Simulation summary

c-boron nitride, substitutional chromium impurity at the boron site, -1 charge state, spin-2, near-Cs symmetry / hybrid DFT (HSE06) / total spin population on the B atoms: 0.33 electrons / total spin population on the Cr atoms: 3.27 electrons / total spin population on the N atoms: 0.40 electrons
HfSiO4 (I41/amd), B on Si's site next to P on Si's site, charge -1, spin 1/2, about C1 symmetry / DD-PBE0 on HSE06 geometries (remark: this charge is never the stable one) / total spin population on the B atoms: 0.00 electrons / total spin population on the Hf atoms: 0.04 electrons / total spin population on the O atoms: 0.47 electrons / total spin population on the P atoms: 0.48 electrons / total spin population on the Si atoms: 0.01 electrons
B1 magnesium oxide, substitutional boron impurity at the magnesium site paired with a substitutional fluorine impurity at the oxygen site, q = +1, S = 1/2, approximate Cs symmetry / DD-PBE0 on HSE06 geometries / total spin population on the B atoms: 0.66 electrons / total spin population on the F atoms: 0.05 electrons / total spin population on the Mg atoms: 0.04 electrons / total spin population on the O atoms: 0.25 electrons